Simulation summary

hydroxylated monoclinic HfO2 (-111) facet with 2.3 terminal OH and 2.3 μ-OH groups per nm², surface Hf atom (bonded to 7 O; 1.6 Å below the adsorbate-free surface's top heavy atom) beside intact adsorbed SiH2(NMe2)2, surface coverage 0.76 nm⁻²
functional: r2SCAN ΔSCF on r2SCAN+rVV10 geometries
remark: its lab check passed, but had no case like this; a bond of the surface opens; less sure for a transition metal in a compound
binding energy offset of the hafnium 4f7/2 photoemission peak from the substrate's own peak: -0.08 eV
Hf 4f7/2 initial-state shift vs. the substrate line: -0.23 eV
final-state (screening) contribution to the Hf 4f7/2 binding energy shift from the substrate line: 0.15 eV